Computed values

formula  symmetry  system  theory  result
Sc2RuIn  P4/mmm  at 3 GPa  mBEEF  density of states within about 0.2 eV of the Fermi level 0.346 states/eV per atom; mean Fermi velocity 5.706 10⁵ m/s
GeSi<sub>7</sub>C<sub>2</sub>  #160  6 GPa  r2SCAN  density of states within about 0.2 eV of the Fermi level 0.085 states/eV per atom
VPd  #129  -  MS-PBEl  density of states within about 0.2 eV of the Fermi level 0.915 states/eV per atom
TaVMoS<sub>6</sub>  #156  -  LDA  density of states within about 0.2 eV of the Fermi level 0.537 states/eV per atom; spin polarisation near the Fermi level -17.74 %; largest spin moment on one atom 0.602 μB